crystal; space group; system; functional; result
IrPdGe(100); P4/nmm, #129; 3.8 Å film; DFT-PBEsol; density of states within about 0.2 eV of the Fermi level 0.906 states/eV per atom
NiAs-type vanadium monophosphide; -; -; DFT-PBEsol; "density of states within about 0.2 eV of the Fermi level 0.645 states/eV per atom; mean Fermi velocity 2.346 10⁵ m/s"
zincblende niobium mononitride(110); -; 10.1 Å film; DFT-PBE; density of states within about 0.2 eV of the Fermi level 0.608 states/eV per atom
ScTaGaAl; Pmm2; (110) surface, 4.7 Å film; DFT-PBEsol; density of states within about 0.2 eV of the Fermi level 0.999 states/eV per atom